antifluorite Na2O, electrons by HSE06 + spin-orbit coupling → highest power factor over relaxation time (300 K) 2.5 ×10¹⁰ W/(m K² s), highest power factor over relaxation time (600 K) 7.0 ×10¹⁰ W/(m K² s), highest power factor over relaxation time (900 K) 13 ×10¹⁰ W/(m K² s)
pekovite (SrSi2B2O8) by DFT-r2SCAN → electronic permittivity 2.67, ionic permittivity 3.95, refractive index 1.63, birefringence 0.005, reflectance below the gap 0.058, electronic polarisability 12.3 Å³ per formula unit; vs observed: refractive index 1.627 (at 589 nm, middle principal value)